DFT results

alpha-quartz silicon dioxide (space group P3_221), interstitial B atom (B_i), charge +1, C1 symmetry, local vibrational mode: the 3rd highest of 3, mainly a stretch of O-B, in a phonon gap; HSE06 at r2SCAN's lattice (remark: its lab check passed, but had no case like this; the structure may be metastable in r2SCAN; may lie within the host's longitudinal optical band); harmonic vibrational frequency 942 cm⁻¹
amorphous Ga-Zn mixed oxide with a molar Ga-to-Zn ratio of 5:1, Ga atom (neighbours O at 1.80, 1.85 and 1.89 Å; nearest metal Ga at 2.59 Å; 1.95 Å from the defect) with the most spin in its sphere at an O vacancy holding one H (charge 0; as H on metal; the missing O was bonded to 3 Ga; nearest metals Ga at 1.9 Å, Ga at 1.9 Å, Ga at 2.0 Å, Ga at 3.6 Å and Zn at 3.7 Å); r2SCAN (remark: a learned potential made the glass; this form is never the stable one in HSE06); s-like net spin within the atom's PAW radius 0.064 electrons; p-electron spin moment of the atom within its PAW sphere 0.082 electrons; d-orbital spin population in the atom's PAW sphere 0.013 electrons
H-terminated 4H-SiC(0001) (one H per surface Si atom), reaction Si-H* + HfCl4 → Si-HfCl3* + HCl, 0.98 nm² supercell, gas pressure 10 Pa; transition-state theory on optB88-vdW//r2SCAN+rVV10 (remark: r2SCAN+rVV10 missed its lab check on sticking probabilities; on the hexagonally stacked one of this polytype's two terraces; with estimated vibrations); log10(k/s⁻¹) from the adsorbed state at 250 °C -14.9
amorphous In-Zn mixed oxide with a molar In-to-Zn ratio of 1:3, O atom (bonded to 4 Zn; 3.88 Å from the defect) at interstitial H (charge -1; as H on metal; nearest metals Zn at 1.6 Å, Zn at 1.9 Å, In at 2.9 Å, Zn at 3.0 Å and Zn at 3.0 Å); HSE06 on r2SCAN geometries (remark: such values missed their lab check; a learned potential made the glass; usually not the lowest form at this charge); C_Q(¹⁷O) 2.82 MHz
e + Pd(O2CH)2 → O2CH + Pd(O2CH)+ + 2e (dissociative ionization, gas phase); PBE0-D3(BJ)//ωB97X-D3(BJ) (remark: not checked against measurements); thermochemical reaction threshold ΔE(0 K) 12.29 eV
polar o-ZrO2 co-doped on the cation sublattice with Y (12.5%) and Mo (6.25%), zero stress, single Zr26Y4Mo2O64 SQS, homogeneous polarization switching via Pbcm, O ions crossing the cation planes; PBEsol (remark: not checked against measurements); transition-state energy for polarization switching, relative to the initial polar state 153.0 meV per formula unit; E_reversed − E_initial (dopants fixed in place) 3.0 meV per formula unit; Ps along c (ΔP/2) 70.8 μC cm⁻²
the gas-phase dissociative electron attachment e⁻ + AsEt2 → AsEt + C2H5⁻; B2GP-PLYP-D3(BJ)//ωB97X-D3(BJ) (remark: not checked against measurements); thermochemical reaction threshold ΔE(0 K) 2.71 eV
gas-phase dissociative electron attachment e⁻ + NiPr2 → NiPr⁻ + iPr, parent molecule: diisopropylaminyl radical; CCSD(T)//ωB97X-D3(BJ) (remark: not checked against measurements); thermochemical reaction threshold ΔE(0 K) 2.80 eV
amorphous In-Ga-Zn oxide (In:Ga:Zn = 3:1:1), In atom (with a share of the trapped electrons; neighbours O at 2.14, 2.15, 2.31 and 2.33 Å; nearest metal In at 3.04 Å; 2.55 Å from the defect) at interstitial H (charge -1; as a hydroxyl; nearest metals In at 2.5 Å, In at 2.6 Å, In at 2.7 Å, Zn at 2.8 Å and In at 2.8 Å); r2SCAN (remark: a learned potential made the glass; metals trap two of the electrons, and in HSE06 such forms are almost never as stable as charge +1; includes a lasting rearrangement of the glass); number of s electrons gained within the atom's sphere on introducing the defect 0.18
am-Al2O3 with a surface OH concentration of 7.2 per nm², O atom (bonded to C, and to Al of the surface; accepting an H bond from O) of intact adsorbed acetylacetone (enol), surface coverage 0.90 nm⁻²; r2SCAN ΔSCF on r2SCAN+rVV10 geometries (remark: one small patch, and a learned potential made the glass; the surface is metastable, as it has a lower form); oxygen 1s ionisation energy referred to the adsorbate-free surface's vacuum level after calibration against a single measured line 537.96 eV; XPS chemical shift of O 1s from the substrate component 1.93 eV; initial-state O 1s chemical shift referenced to the substrate signal 1.86 eV; ΔBE_final(O 1s) vs. substrate peak 0.07 eV
B-tantalum(V) oxide, substitutional Ce impurity at the Ta site (CeTa); r2SCAN; dNN(Ce–O) at q = +1 2.07 Å; Δr(Ce) from the lattice site, q = +1 0.42 Å; dNN(Ce–O) at q = -2 2.15 Å; Δr(Ce) from the lattice site, q = -2 0.17 Å
La2Ru3Ge5 (space group Ibam), after r2SCAN structural relaxation, unit cell with c < a < b; LAK; vF (Fermi-surface average) 3.69 ×10⁵ m/s
I in place of one Ru atom in the top plane of the Ru(0001) surface, I relaxes off the site; r2SCAN+rVV10 on rescaled rev-vdW-DF2 geometries (remark: the same calculation in rev-vdW-DF2 missed its lab check on pure metals); I-for-Ru substitutional energy with μ(I) = E(HI, gas) − ½E(H2, gas) and μ(Ru) = E(solid Ru) per atom -1.14 eV; impurity segregation energy, E(this site) − E(same site type 4.2 Å deep) -5.03 eV
Ga–Sb bond oxidation in Ga(OH)2(H2O)-SbH2 (GaSb cluster model) by aqueous H2O2, multistep oxidation in 1 M etchant with 3 extra explicit solvent waters; ωB97M-V/SMD//B3LYP-D4 (remark: this method missed its lab check; the change with temperature is unreliable; B3LYP-D4 and ωB97M-V disagree, so the saddle may be misplaced; probably too high, as this functional overestimates saddles with a long O-O bond; the metal has fewer neighbors than in many solids, so may react far more easily than its film; the metal may hold too few waters; ωB97M-V's barriers on metals are below measured ones); activation free energy at 80 °C (largest rise from the reactants or any earlier minimum) 120.5 kJ/mol; log10 of the pseudo-first-order Eyring rate constant per bond in s⁻¹ at 80 °C and 1 mol/L etchant -5.0
Mo/TaN/Mo via interface, bcc (110) on both sides, with ≈5 Å of melt-quenched TaN, 3 small samples averaged, order bottom to top, close-packed directions aligned; r2SCAN + Landauer transport (remark: this method missed its lab check on sharp joins of pure metals; a learned potential made the glass; the film has reacted with the leads); RA product 2.46 fΩ m²
vapor-phase SiF2 insertion into a bond of Al(CH3)3 producing Al(SiF2CH3)(CH3)2; ωB97X-D3(BJ); 298 K reaction entropy at 1 bar -142.7 J/(mol K); zero-point energy difference (products minus reactants) 9.8 kJ/mol